Calculated properties

Cs4Cd2PbGe (Amm2) by r²SCAN => energy above hull 1 meV/atom, cohesive energy 1.69 eV/atom, density 4.79 g/cm³, formation energy with spin-orbit coupling -0.251 eV/atom